Simulation summary

Compound  Case  Method  Remark  Activation barrier (from the adsorbed state) [eV]  Transition-state energy (relative to the separated reactants) [eV]  Reverse barrier [eV]  Overall barrier (largest rise from any state to a later one) [eV]
amorphous SiO2 with 1.4 free OH groups per square nanometre  ligand transfer O* + COF2 → O-COF* + F*, which hands F to a top Si atom (originally bonded to 4 O), surface unit cell of 1.45 nm²  HSE06-D3(BJ)//r2SCAN+rVV10  not checked against measurements; one patch of a glass that a learned potential made; the site is in a strained three-membered ring; the surface is metastable, as it has a lower form  1.39  1.05  3.29  1.39